Within r²SCAN on HSE06 geometries, a germanium dopant on an aluminum site neighboring a sulfur dopant on a nitrogen site in wurtzite AlN [P63mc] (charge -1, spin 1/2, about Cs symmetry, nucleus: Al with 4 N at 1.86 to 1.91 Å, 4.79 Å from the atom with the most spin, mean of 3 alike) (remark: the sign means little, as η is near 1) is found to have a ²⁷Al C_Q of -2.36 MHz.